Simulation summary

[r2SCAN] triclinic ordered Hf0.5Zr0.5O2 (001) surface in P-1: r²SCAN adsorption energy E_ads of molecularly adsorbed H2 = -0.25 eV
[r2SCAN+rVV10] monoclinic Mg5Ag4Ca5F24 in P21/c: heat of formation = -3.45 eV atom⁻¹